Simulation summary

* (10-11)-oriented rhombohedral Y3Pd2 surface in R-3, rhombohedral: PET-MAD, on structures that it relaxed and DFT didn't (remark: on (10−11), next to Y) dissociative adsorption barrier of gas-phase CH4 (MLIP, on MLIP-relaxed structures) 0.464 eV, ΔE‡(CH4* dissociation, MLIP//MLIP) 0.77 eV, transition-state energy for CH4 dissociation (MLIP energies and geometries) 0.46 eV, MLIP energy of adjacent coadsorbed CH4 fragments (MLIP-relaxed structures) -1.03 eV
* (210)-oriented tetragonal BaTiO3 surface in P4mm, tetragonal: PET-MAD, on structures that it relaxed and DFT didn't (remark: on (210), C next to Ba and Ti, H to O and Ti) dissociative adsorption barrier of gas-phase CH4 (MLIP, on MLIP-relaxed structures) 1.08 eV, ΔE‡(CH4* dissociation, MLIP//MLIP) 1.46 eV, transition-state energy for CH4 dissociation (MLIP energies and geometries) 1.08 eV